First-principles data

[harmonic transition-state theory on r2SCAN+rVV10//rev-vdW-DF2] the reaction Cu(P(CH3)3)(acac)* → Cu(P(CH3)3)* + acac* on Al-terminated θ-CuAl2(001) precovered with 21.9 Cu per nm², 1.83 nm² cell, acac: acetylacetonate (remark: the same calculation in rev-vdW-DF2 missed its lab check on clean surfaces' barriers; the saddle has no imaginary mode on a rigid slab; the surface itself rearranges; counts from the reactant's rearranged layer; the layer is metastable; may be too fast, as any rise to the separated fragments isn't counted): log10 γ at 300 °C, γ = reaction probability per gas-surface collision = 0.0
[rev-vdW-DF2//r2SCAN+rVV10] initially unpassivated tungsten (110) surface with sulfur adsorbed to an areal density of 4.7 atoms/nm², 0.85 nm² cell (remark: r2SCAN+rVV10 missed its lab check on level shifts): surface work function = 5.05 eV, work function change relative to the unmodified surface = 0.05 eV
[r2SCAN] InGaZnO4 (R3m) with Lu on 11.1% of the Zn sites (1.4×10²¹ cm⁻³), crystal with Ga and Zn in separate layers, periodic array of neutral dopants, at the undoped r2SCAN lattice, no spin-orbit coupling (remark: not checked against measurements): electron Fermi energy (E_F − E_c) from the unperturbed host band structure at the same carrier concentration = 1.338 eV, Fermi-level DOS of the undoped crystal in the rigid-band approximation (RBA) at the same electron density n = 2.1e+21 per eV per cm³
[HSE06] monoclinic hafnium(IV) oxide in P21/c, complex of N at the O position and interstitial Li, charge -1, spin 1/2, on the O site with 4 Hf at a mean 2.20 Å, about C1 symmetry, nucleus: Hf with 7 O at 2.11 to 2.26 Å and 1 Li at 2.80 Å, with the most spin (remark: hardly checked against measurements for such a metal; this charge is never the stable one; the orbital term is left out, and may be large; the isotropic part lacks core polarization): ¹⁷⁷Hf Fermi contact hyperfine interaction = -22.7 MHz, ¹⁷⁷Hf anisotropic hyperfine parameter b (A∥ = a + 2b) = 6.76 MHz
[LDA on PBEsol geometries] zirconium disilicide in Cmcm, antisite mixing between the sublattices, long-range order parameter 0.49, where 1 is ordered and 0 random (remark: the lattice partly rebuilt itself on relaxing; a cell changed shape, which a film might not allow; not fully relaxed): Fermi-level DOS per atom = 0.44 states/(eV atom), total energy per atom referenced to the perfect lattice = 0.354 eV/atom
[optB88-vdW on rev-vdW-DF2 geometries] bare rutile TiO2(110), ordered monolayer of the thiol C2H6S (R-SH → RS* + H*, R = ethyl, H* on a surface anion), 5.23 molecules per nm², 2 per cell (remark: this kind of calculation missed its lab check; sensitive to the slab's thickness; such changes were mostly too negative; not every molecule is bonded to the surface; protons moved, so the layer isn't quite the equation's product): ΔWF upon coating (vacuum-level offset, band bending not included) = -0.32 eV
[RPBE] Re in P63/mmc, in tension along [10-10], other stresses relaxed (remark: the same calculation in r2SCAN missed its lab check; in r2SCAN the structure is unstable, or nearly so, even before it's strained; earlier instabilities weren't tested): ideal tensile strength (first maximum of the true stress) = 43.5 GPa
[HSE06 on r2SCAN geometries] amorphous indium gallium oxide with an atomic In:Ga ratio of 1:5, Ga atom (bonded to 5 O; 3.55 Å from the defect) at an O vacancy with one H 2.8 Å away (charge -1; as H on metal; the missing O was bonded to 3 Ga; the metals nearest to the vacant site are Ga at 1.5 Å, Ga at 1.7 Å, Ga at 2.2 Å, Ga at 3.2 Å and Ga at 3.3 Å) (remark: such values missed their lab check; a learned potential made the glass; metals trap two of the electrons, and in HSE06 such forms are almost never as stable as charge +1; the sign means little, as η is near 1): nuclear quadrupole coupling constant C_Q of ⁷¹Ga = -9.9 MHz